Simulation summary

a-HfO2 with F coverage of 6.7 nm⁻², Hf atom (bonded to 4 N, and to F of the surface) of intact adsorbed Hf(NMe2)4, surface coverage 0.84 nm⁻² by r²SCAN ΔSCF on r²SCAN+rVV10 geometries (remark: its lab check passed, but had no case like this; one small patch, and a learned potential made the glass; the surface is metastable, as it has a lower form; less sure for a transition metal in a compound) => Hf 4f7/2 core-level shift with respect to the substrate line -0.23 eV, initial-state contribution to the Hf 4f7/2 core-level shift relative to the substrate peak -0.19 eV, final-state contribution to the Hf 4f7/2 core-level shift relative to the substrate peak -0.04 eV
clean m-ZrO2(-111), Hf atom (in C4H12HfN2; bonded to 2 N, and to 3 O of the surface) of the adsorbed product of the step Hf(NMe2)3* → Hf(NMe2)2* + NMe2* (earlier: Hf(NMe2)4 dissociates at its bond to NMe2), surface coverage 0.75 nm⁻² by HSE06 ΔSCF on r²SCAN+rVV10 geometries (remark: not checked against measurements; the product may have lower forms; less sure for a transition metal in a compound) => Hf 4f7/2 core-level shift referenced to Hf bound to 4 N in gaseous TDMAH 1.62 eV
bare amorphous InGaZnO4, Hf atom (in C4H12HfN2; bonded to 2 N, and to 3 O of the surface) of the adsorbed product of the step Hf(NMe2)3* → Hf(NMe2)2* + NMe2* (earlier: Hf(NMe2)4 dissociates at its bond to NMe2), coverage 0.86 per nm² by r²SCAN ΔSCF on r²SCAN+rVV10 geometries (remark: not checked against measurements; one small patch, and a learned potential made the glass; the product may have lower forms; less sure for a transition metal in a compound) => Hf 4f7/2 core-level shift referenced to Hf bound to 4 N in gaseous TDMAH 1.03 eV, Hf 4f7/2 initial-state shift vs. Hf bonded to 4 N in gas-phase Hf(NMe2)4 1.81 eV, hafnium 4f7/2 core-level shift, final-state component, relative to Hf bonded to 4 N in gaseous TDMAH -0.78 eV
β-Si3N4(0001) with 6.0 NH2 and 6.0 NH per nm², Hf atom (in Cl3H5HfN3Ti; bonded to 3 N, and to 3 N of the surface) of the adsorbed product of the step Hf-N-H* + TiCl4 → Hf-N-TiCl3* + HCl (earlier: HfCl4 binds at N-H and loses Cl as HCl, then NH3 replaces the grafted group's Cl with NH2, releasing HCl (three times)), coverage 0.67 per nm² by HSE06 ΔSCF on r²SCAN+rVV10 geometries (remark: not checked against measurements; the product may have lower forms; less sure for a transition metal in a compound) => Hf 4f7/2 binding energy shift relative to Hf bonded to 4 Cl in gas-phase HfCl4 -4.76 eV